{"formula": "TaNb2WSe8", "sg": "P-6m2, hexagonal", "xc": "rev-vdW-DF2", "volume [Å³/atom]": 21.8}
{"formula": "TiNb4N5", "sg": "C2/m, monoclinic", "case": "at 12 GPa", "xc": "DFT-r2SCAN", "longest distance from Ti to its first shell of neighbours [Å]": 2.092, "change in volume [%]": -3.637}
{"formula": "RbScTe2", "sg": "R-3m, rhombohedral", "xc": "DFT-r2SCAN", "energy of formation [eV/atom]": -1.48}
{"formula": "Rb2AuNiF6", "sg": "Fm-3m, cubic", "xc": "TASK", "net moment [μB/atom]": 0.10}
{"formula": "Ba2MgN2", "sg": "I4/mmm, tetragonal", "xc": "PET-OMAD-S (machine-learned potential)", "volume [Å³/atom]": 23.4}
{"formula": "Ti3Sn5", "sg": "Pmmm", "xc": "PET-OMat-S (machine-learned potential)", "remark": "without LO-TO splitting", "top optical phonon [cm-1]": 247}
{"formula": "LaZnSi2", "sg": "P2_1/m, monoclinic", "xc": "optB88-vdW", "density of states within about 0.2 eV of the Fermi level [states/eV per atom]": 0.361}
{"formula": "Nb2Mo2Cr6CoNi", "sg": "P2/m", "xc": "MACE-MPA-0 (machine-learned potential)", "bulk modulus [GPa]": 196}